low-density non-crystalline InGaZnO4 (mass density 5.24 g/cm³), O atom (neighbours Ga at 1.77 Å (which has 4 O), Zn at 1.96 Å (4 O), Zn at 1.99 Å (4 O); 3.01 Å from the defect) at an O vacancy holding one H (charge -1; as H on metal; the missing O was bonded to 2 Ga and 1 Zn; nearest metals Ga at 1.8 Å, Zn at 2.0 Å, Ga at 2.8 Å, Zn at 3.1 Å and Zn at 3.6 Å) by HSE06 ΔSCF on r2SCAN geometries (remark: not checked against measurements; a learned potential made the glass; it may ionize in a larger cell; metals trap two of the electrons, and in HSE06 such forms are almost never as stable as charge +1; without the cell's charged background, about 0.2 eV higher per unit of positive charge) => core-level O 1s binding-energy shift (relative to its element's mean in the defect-free film) -0.04 eV